Calculated properties

When the etch step (*O)2(*SiH)SiF + HF(g) → (*O)2SiF2 + *SiH2 (HF breaking the Si-Si dimer bond; O inserted in two of its back bonds) on Si(100)-(2×1):H with one H on each dimer atom (surface unit cell of 1.18 nm²) is calculated with transition-state theory on r2SCAN+rVV10 (remark: this method missed its lab check on barriers), the log10 of the rate of crossing the barrier in s⁻¹ (from the gas at 1 Torr, per free site, 25 °C) is -16.7, the log10 of the rate of crossing the barrier in s⁻¹ (from the gas at 1 Torr, per free site, 250 °C) is -8.3, the log10 of the rate of crossing the barrier in s⁻¹ (from the gas at 1 Torr, per free site, 600 °C) is -3.7, the log10 of the rate constant of crossing the barrier in s⁻¹ (from the adsorbed state, 25 °C) is -11.8, the log10 of the rate constant of crossing the barrier in s⁻¹ (from the adsorbed state, 250 °C) is -1.6 and the log10 of the rate constant of crossing the barrier in s⁻¹ (from the adsorbed state, 600 °C) is 3.8.

When the reaction O-GaEt2* + H2O → O-GaEt(OH)* + C2H6 (co-reactant's ligand exchange; following O-H* + GaEt3 → O-GaEt2* + C2H6; the grafted Ga is bonded to one O and one OH of the surface) on α-cristobalite SiO2(101) with 4.9 single silanols per nm² (1.63 nm² cell) is calculated with transition-state theory on ωB97M-V//r2SCAN+rVV10 (remark: r2SCAN+rVV10 missed its lab check on barriers), the log10 of the rate of crossing the barrier in s⁻¹ (from the gas at 1 Torr, per free site, 100 °C) is -5.3, the log10 of the rate of crossing the barrier in s⁻¹ (from the gas at 1 Torr, per free site, 200 °C) is -3.9, the log10 of the rate of crossing the barrier in s⁻¹ (from the gas at 1 Torr, per free site, 300 °C) is -3.0, the log10 of the rate of crossing the barrier in s⁻¹ (from the gas at 1 Torr, per free site, 400 °C) is -2.3, the log10 of the rate constant of crossing the barrier in s⁻¹ (from the adsorbed state, 100 °C) is -5.1 and the log10 of the rate constant of crossing the barrier in s⁻¹ (from the adsorbed state, 200 °C) is -1.6.